Computed values

ZrSn24Ge7O40 in P1 was studied in r2SCANh, where its calculated band gap with SOC equals 2.33 eV, its mass density equals 5.66 g/cm^3 and its signed distance to the hull of all other phases (positive above) equals 120 meV atom⁻¹.